Calculated properties

Task: estimate the DFT (PBE) result for Mg2ScNi (P63cm).
Answer: average volume per atom 19 Å³ per atom

Q: What does DFT (r2SCAN) give for TiWTe8 (P422) (remark: doubtful: it includes the strain energy of another functional's geometry)?
A: The formation enthalpy is -0.2 eV/atom.

Task: estimate the DFT (r2SCAN) result for V4P2O (P-6m2).
Answer: formation enthalpy -0.9 eV/atom

Task: estimate the DFT (PBE) result for TaV3O8 (Cmmm) (with the lattice vectors of TaNb3O8).
Answer: net magnetization 0.3 μ_B/atom

Q: What does B3LYP give for RbKNb2O6 (P4/mmm) (+1.6% uniaxial strain along [001], other dimensions held)?
A: The calculated minimum direct energy gap is 3.163 eV.

Task: estimate the DFT (PBEsol) result for MnFePtCo (Pmmm).
Answer: average volume per atom 12 Å³ per atom

Task: estimate the DFT (PBE) result for In3Ga2P5 (I-4m2) (uniaxial [100] strain of -1.2%).
Answer: average volume per atom 24 Å³ per atom

Q: What does DFT (PBEsol) give for LiGaAsCl (I212121)?
A: The calculated minimum direct energy gap is 1.102 eV.

Task: estimate the DFT (PBEsol) result for aluminum tantalate (P-421m).
Answer: calculated electronic band gap 3.5 eV

Task: estimate the MACE-MPA-0 (machine-learned potential) result for IrCoNiSi6 (I4mm).
Answer: single-crystal elastic constant C44 67.64 GPa, Poisson's ratio (Voigt–Reuss–Hill average) 0.373, speed of sound (longitudinal, polycrystalline) 6.171 km/s, polycrystalline shear wave velocity 2.775 km/s and elastic Debye temperature θD 386.9 K

Q: What does SevenNet-l3i5 (machine-learned potential) give for Sr2ZrPbO6 (P4/mmm)?
A: The polycrystalline shear modulus in the Voigt-Reuss-Hill approximation is 68.24 GPa, the Young's modulus E in the Hill approximation is 174.7 GPa, the single-crystal elastic constant C11 is 221.2 GPa, the single-crystal elastic constant C12 is 104.8 GPa, the single-crystal elastic constant C13 is 71.20 GPa and the single-crystal elastic constant C33 is 252.5 GPa.

Task: estimate the DFT (PBEsol) result for InAlNAs (Pmm2).
Answer: DOS within ~0.2 eV of EF 0.226 states/eV per atom and Fermi-surface average of vF 7.284 10⁵ m/s